Calculated properties

1. melt-quenched amorphous ZrAlO (atomic ratio Zr:Al:O = 18.2:18.2:63.6), Ge(Al), averaged over sites: DFT (r2SCAN) (remark: the same calculation in HSE06 failed its lab check; a learned potential made the glass) E(0/+) - E_VBM 3.72 eV, acceptor ionization energy (−/0) 2.40 eV, E(−/+) - E_VBM 3.06 eV